Computed values

PBEsol on r²SCAN+rVV10 geometries run on orthorhombic (Pca2_1) Hf0.5Zr0.5O2(001) ferroelectric capacitor with Ta-terminated TaN(111) electrodes at zero bias, 8 cation planes thick, ordered alloy, rock-salt TaN strained to fit the film, abrupt single-domain model, polarization counted from cubic fluorite, with 1/2 O added for each outermost cation at its top interface, at the bottom electrode (remark: the same calculation in r2SCAN+rVV10 missed its lab check; an electrode reconstructed; includes any change in the interface's bonding) finished: n-type Schottky barrier for P away from the electrode relative to P toward it = -0.70 eV
TASK on r²SCAN+rVV10 geometries run on (001)-oriented polar orthorhombic HfO2 (space group Pca2_1) between short-circuited (110)-oriented tungsten electrodes, 8 cation planes thick, bcc W strained to fit the film, abrupt single-domain model, polarization counted from cubic fluorite, with 1/2 N added for each outermost cation at its top interface, at the top electrode (remark: the same calculation in r2SCAN+rVV10 missed its lab check; includes any change in the interface's bonding) finished: n-type Schottky barrier for P away from the electrode relative to P toward it = 0.03 eV
PBEsol on r²SCAN+rVV10 geometries run on orthorhombic (Pca2_1) Hf0.5Zr0.5O2(001) ferroelectric capacitor with Ti-terminated TiN(111) electrodes at zero bias, 8 cation planes thick, ordered alloy, rock-salt TiN strained to fit the film, abrupt single-domain model, polarization counted from cubic fluorite, with Y in place of all the outermost cations and 1/2 O removed for each outermost cation at its top interface, at the bottom electrode (remark: the same calculation in r2SCAN+rVV10 missed its lab check; includes any change in the interface's bonding) finished: n-type Schottky barrier for P away from the electrode relative to P toward it = 0.39 eV
RPBE on r²SCAN+rVV10 geometries run on a shorted capacitor of polar (Pca21) Hf0.5Zr0.5O2 (111) between Ir(111) electrodes, 6 cation planes thick, ordered alloy, fcc Ir strained to fit the film, abrupt single-domain model, polarization counted from cubic fluorite, with 1/2 H added for each outermost cation at its top interface, at the top electrode (remark: the same calculation in r2SCAN+rVV10 missed its lab check; includes any change in the interface's bonding) finished: n-type Schottky barrier for P away from the electrode relative to P toward it = 0.16 eV